Simulation summary

| formula | system | functional | remark | thermochemical threshold E_th(0 K) [eV] |
|---|---|---|---|---|
| gas-phase ion-pair formation e⁻ + Ge(OMe)4 → Ge(OMe)3⁻ + OCH3⁺ (rearranged) + e⁻ | - | PBE0-D3(BJ)//ωB97X-D3(BJ) | not checked against measurements | 8.54 |
| gas-phase ion-pair formation e⁻ + NiCp(allyl) → Ni(allyl)⁺ + Cp⁻ + e⁻ | - | r2SCAN-D4//ωB97X-D3(BJ) | not checked against measurements | 9.13 |
| the gas-phase ion-pair formation e⁻ + EtOH → C2H5⁺ + OH⁻ + e⁻ | parent molecule: ethanol | ωB97M-V//ωB97X-D3(BJ) | not checked against measurements | 10.25 |
| gas-phase ion-pair formation e⁻ + MoCp2(OMe) → MoCp(OMe)⁺ + Cp⁻ + e⁻ | - | PBE0-D3(BJ)//ωB97X-D3(BJ) | not checked against measurements | 7.25 |
| dissociative ionization of gaseous Ir(PF3) to Ir + PF3⁺ + 2 e⁻ by electron impact | - | ωB97M-V//ωB97X-D3(BJ) | not checked against measurements; includes a large, rough spin-orbit shift | 13.81 |
| gas-phase ion-pair formation e⁻ + SiMe2(SiMe3) → SiMe(SiMe3)⁺ + CH3⁻ + e⁻ | - | CCSD(T)//ωB97X-D3(BJ) | not checked against measurements | 9.94 |
| gas-phase dissociative electron attachment e⁻ + tBuOH → CH3C(CH2)(CH3)OH + H⁻ | parent molecule: tert-butanol | B2GP-PLYP-D3(BJ)//ωB97X-D3(BJ) | not checked against measurements | 3.75 |
| the gas-phase ion-pair formation e⁻ + NCl3 → NCl2⁺ + Cl⁻ + e⁻ | - | ωB97M-V//ωB97X-D3(BJ) | not checked against measurements | 7.89 |
| dissociative electron ionisation of an isolated Ti(GeH3)Cl3 molecule into TiCl3⁺, neutral GeH3 and 2 outgoing electrons | - | ωB97M-V//ωB97X-D3(BJ) | not checked against measurements | 10.64 |
| the gas-phase dissociative electron attachment e⁻ + SiHI → SiI + H⁻ | - | ωB97M-V//ωB97X-D3(BJ) | not checked against measurements | 2.33 |
| I⁺ fragment ion production via e⁻ + GeCl2I → GeCl2 + I⁺ + 2e⁻ in the gas phase | - | r2SCAN-D4//ωB97X-D3(BJ) | not checked against measurements | 11.37 |
| the gas-phase dissociative ionization e⁻ + SnBr3I → SnBr2I + Br⁺ + 2 e⁻ | - | r2SCAN-D4//ωB97X-D3(BJ) | not checked against measurements | 14.67 |